Computed values

[r2SCAN meta-GGA] orthorhombic MgCo₂SnO₆ [Amm2, No. 38]: total magnetic moment per atom = 0.00 μ_B/atom